Calculated properties

Within PBEsol+D3(BJ), O substituting for N (next to 3 Ge) in Ge3Si3N8 (space group R3) (1 in 16) (remark: doubtful) is found to have a net spin moment of the cell of 0.000 μB and a largest spin moment on one atom of 0.000 μB.
Within WC, Hf_Sc in scandium aluminate perovskite (space group Pnma) (1 in 8) (remark: doubtful) is found to have a net spin moment of the cell of 0.001 μB and a largest spin moment on one atom of 0.000 μB.
A (010) film of ordered Hf0.5Zr0.5Si (about 11 Å thick (on the ordered crystal's own axes)) was studied in PBEsol, where its density of states within about 0.2 eV of the Fermi level equals 0.671 states/eV per atom.
The (11-20) surface plane of Y2CH2 (space group P-3m1) (7.3 Å film) was studied in PBE, where its ionization energy equals 2.40 eV.